Crystal & Case & Method & Remark & Relative energy with respect to the ferroelectric Pca2_1 film [meV per formula unit] \\
\hline
non-polar orthorhombic (Pbcn) HfO2 with Y on 6.25% of the cation sites and Ta on 6.25% of the cation sites & clamped to the polar phase's (001) plane at 0% biaxial strain, in its own lowest orientation, one quasi-random Hf28Y2Ta2O64 cell & HSE06 on r2SCAN+rVV10 geometries & not checked against measurements & 3.6 \\